DFT results

Calculations on (001)-oriented polar orthorhombic Hf0.5Zr0.5O2 (space group Pca2_1) between short-circuited (110)-oriented molybdenum electrodes (8 cation planes thick, ordered alloy, bcc Mo strained to fit the film, abrupt single-domain model, polarization counted from cubic fluorite, with 1/2 O added for each outermost cation at its top interface, polarized toward the top interface, at the interface that the polarization points away from) with r²SCAN+rVV10 (remark: not checked against measurements) yield an areal density of contacts from the film's Zr to the electrode's Mo of 13.9 per nm², a shortest length of contacts from the film's Zr to the electrode's Mo of 2.95 Å and a mean length of contacts from the film's Zr to the electrode's Mo of 3.41 Å.